DFT results

## FeN2Se2 in C2/m, #12
r2SCAN+rVV10 results
net magnetic moment μ: 0.36 μB per atom

## AgNiAuO4 in Imma, #74
r2SCAN+U results
net magnetic moment μ: 0.24 μB per atom

## Na3Sc3CrO8 in R-3m, #166
r2SCAN+U results
net magnetic moment μ: 0.00 μB per atom

## Cs2MnCl5 in I4mm, #107
r2SCAN+U+rVV10 results
net magnetic moment μ: 0.50 μB per atom